First-principles data

| Formula | Symmetry | System | Functional | Result |
|---|---|---|---|---|
| In2PSb | R3m | - | revPBE+D3(BJ) | DOS near E$_{F}$ (about ±0.2 eV) 0.041 states/eV per atom; arithmetic mean of the Voigt and Reuss shear moduli 22.76 GPa; Young's modulus (Voigt–Reuss–Hill average) 59.52 GPa; elastic modulus C$_{11}$ 85.65 GPa; elastic modulus C$_{12}$ 36.06 GPa; elastic modulus C$_{13}$ 30.76 GPa |
| S2 Se2 Sn1 Ti1 | - | 2D slab | GGA-PBE | DOS near E$_{F}$ (about ±0.2 eV) 0.158 states/eV per atom |
| ReSTe | R3m | - | r2SCAN+rVV10 | DOS near E$_{F}$ (about ±0.2 eV) 0.752 states/eV per atom; Fermi velocity averaged over the Fermi surface 3.112 10⁵ m/s |
| rutile RuO$_{2}$ | - | - | GGA-PBE | DOS near E$_{F}$ (about ±0.2 eV) 0.580 states/eV per atom |
| Al1 Ta1 | P4/mmm, #123 | - | SCAN | DOS near E$_{F}$ (about ±0.2 eV) 0.338 states/eV per atom; Fermi velocity averaged over the Fermi surface 6.077 10⁵ m/s |
| α-CaGe$_{2}$ | - | (0001) in-plane biaxial strain of +3% | GGA-PBE | DOS near E$_{F}$ (about ±0.2 eV) 0.134 states/eV per atom; total energy per atom referenced to zero strain 13.76 meV atom⁻¹; mean in-plane normal stress in the tension-positive convention 2.897 GPa |
| orthorhombic PtSi | Pnma, #62 | (001) in-plane biaxial strain of +1% | WC | DOS near E$_{F}$ (about ±0.2 eV) 0.229 states/eV per atom |
| Au1 Cu1 O2 | R$\bar{3}$m, #166 | pressurized to 6 GPa | MS2 | DOS near E$_{F}$ (about ±0.2 eV) 0.866 states/eV per atom; Fermi velocity averaged over the Fermi surface 2.802 10⁵ m/s |
| Cu | - | pressurized to 10 GPa | rSCAN | DOS near E$_{F}$ (about ±0.2 eV) 0.273 states/eV per atom; Fermi velocity averaged over the Fermi surface 11.73 10⁵ m/s |
| Ru | - | (0001) in-plane biaxial strain of -1% | r²SCAN | DOS near E$_{F}$ (about ±0.2 eV) 0.722 states/eV per atom; Fermi velocity averaged over the Fermi surface 7.394 10⁵ m/s |
| Al1 Na1 Pt3 | P6/mmm, #191 | - | GGA-PBEsol | DOS near E$_{F}$ (about ±0.2 eV) 0.343 states/eV per atom |
| N3 Ta2 V1 | P$\bar{6}$, #174 | same cell size and shape as Ta$_{2}$NbN$_{3}$ | vdW-DF2 | DOS near E$_{F}$ (about ±0.2 eV) 0.261 states/eV per atom |